Calculated properties

We ran HSE06 on r2SCAN+rVV10 geometries on 2H-WS2 (P63/mmc) doped on the W site to V/(V + W) = 12.5% (2.3×10²¹ cm⁻³) (bulk layered material, ordered neutral dopants, lattice constants fixed at pristine r2SCAN+rVV10 values, SOC neglected) (remark: not checked against measurements) and found that its V contribution to the conduction band minimum is 13 % and its spin splitting at the bottom of the conduction band (E_minority − E_majority) is 0.128 eV.